Calculations on Ga2AlN3 (Cm, no. 8) with GGA-PBEsol yield a N-site bond length averaged over the 4 nearest neighbours of 1.930 Å.
Calculations on In2Ga2N3Sb (Pm) with GGA-PBEsol yield a N-site bond length averaged over the 4 nearest neighbours of 2.100 Å.
Calculations on In5AlN4As2 (Cm) with GGA-PBEsol yield a N-site bond length averaged over the 4 nearest neighbours of 2.187 Å.
With r²SCAN, we obtain for InGa2N2As (Cm) a N-site bond length averaged over the 4 nearest neighbours of 2.079 Å.
With GGA-PBEsol, we obtain for In2Ga2NAs3 (Pm, no. 6) a N-site bond length averaged over the 4 nearest neighbours of 2.179 Å.
Calculations on Mn2NCl (Pm, no. 6) with GGA-PBEsol yield a N-site bond length averaged over the 4 nearest neighbours of 1.851 Å.
With GGA-PBEsol, we obtain for Ga4Al4N3As5 (Pm, no. 6) a N-site bond length averaged over the 4 nearest neighbours of 2.039 Å.
With GGA-PBEsol, we obtain for In2GaN3 (Cm) a N-site bond length averaged over the 4 nearest neighbours of 2.092 Å.
With r²SCAN, we obtain for In5GaAl2N6Sb2 (Pm, no. 6) a N-site bond length averaged over the 4 nearest neighbours of 2.048 Å.
Calculations on AlGa3N3As (Cm) with r²SCAN yield a N-site bond length averaged over the 4 nearest neighbours of 1.999 Å.